HgIn (space group R-3m, #166) ((0001) plane strained biaxially by +1.2%) was studied in DFT (r2SCAN) (remark: doubtful: the k-mesh, or the interpolation on it, may be too coarse), where its lattice strain Δd/d0 of the (0001) planes equals -1.269 %.
Within DFT (PBEsol), FeNiHf2O6 (space group R3) (+1.5% biaxial strain in the (0001) plane) is found to have a lattice strain Δd/d0 of the (0001) planes of -1.206 %.
Within DFT (PBE), Ru3Co2Ga5 (space group R-3m, #166) ((0001) plane strained biaxially by +1.5%) is found to have a lattice strain Δd/d0 of the (0001) planes of -1.138 %.
Pb2Ge5Si5 (space group P3m1) (+1.6% biaxial strain in the (0001) plane) was studied in DFT (r2SCAN), where its lattice strain Δd/d0 of the (0001) planes equals -0.661 %.
Within DFT (r2SCAN), Al4HfZrC5 (space group R3m) (+1.5% biaxial strain in the (0001) plane) is found to have a lattice strain Δd/d0 of the (0001) planes of -0.577 %.
Within DFT (PBE), ordered Ta0.5Nb0.5C (space group P-6m2, #187) ((0001) plane strained biaxially by +1.5%) is found to have a lattice strain Δd/d0 of the (0001) planes of -0.561 %.
Within DFT (PBEsol), LiAuF6 (space group R-3, #148) ((0001) plane strained biaxially by -1.6%) is found to have a lattice strain Δd/d0 of the (0001) planes of 1.142 %.
ordered GaTe0.25Se0.5S0.25 (space group P3m1, #156) ((0001) plane strained biaxially by -3%) was studied in PBE+D3(BJ), where its lattice strain Δd/d0 of the (0001) planes equals 1.963 %.